First-principles data

Zr₂PdZn₁₆ in R3m, #160 | DFT-r2SCAN | density of electronic states at εF 0.29 per eV per atom